Calculated properties

r2SCAN predicts that an In atom (neighbours O at 2.10, 2.15, 2.26 and 2.49 Å; H at 2.44 Å; nearest metal Zn at 2.72 Å; 2.27 Å from the defect) with the most spin in its sphere at an O vacancy holding one H (charge 0; as H on metal; the missing O was bonded to 1 In, 1 Ga and 1 Zn; nearest metals Ga at 1.7 Å, Zn at 2.2 Å, In at 2.3 Å, Ga at 2.8 Å and Ga at 3.3 Å) in InGaZnO4 (amorphous, low density, 5.53 g/cm³) (remark: a learned potential made the glass; it may ionize in a larger cell; this form is never the stable one in HSE06) has a s contribution to the local spin moment in the PAW sphere of 0.208 electrons, a p contribution to the atom's net spin in its projector augmented-wave (PAW) sphere of 0.052 electrons and a d-orbital spin population in the atom's PAW sphere of 0.000 electrons.